Simulation summary

When a single-layer SnS sheet with the SnS-type lattice (uniaxial strain ε = +4% (zigzag), other in-plane axis fixed, optimized from a polar initial guess) is calculated with GGA-PBEsol (remark: not checked against measurements; the polar form is unstable; another form is lower than the polar one), the armchair lattice constant is 4.088 Å, the length of the zigzag lattice vector is 4.207 Å, the thickness between the outermost atomic planes is 2.75 Å, the polar metal displacement (armchair direction) is 0.197 Å, the in-plane polarization P_2D is 162 pC/m and the effective charge per metal atom averaged over the polar displacement is 4.4 e.
When ML GeS (structure type: SnS) (strained by +4% along armchair and clamped along zigzag, atoms relaxed from a polar structure) is calculated with GGA-PBEsol (remark: not checked against measurements), the armchair lattice constant is 4.193 Å, the length of the zigzag lattice vector is 3.736 Å, the thickness between the outermost atomic planes is 2.45 Å, the polar metal displacement (armchair direction) is 0.446 Å, the in-plane polarization P_2D is 413 pC/m and the effective charge per metal atom averaged over the polar displacement is 4.5 e.